Simulation summary

PtSbSe (No. 31), (110) slab, 9.6 Å thick by HSE (remark: doubtful: it includes the strain energy of another functional's geometry) → specific surface energy 0.38 J m-2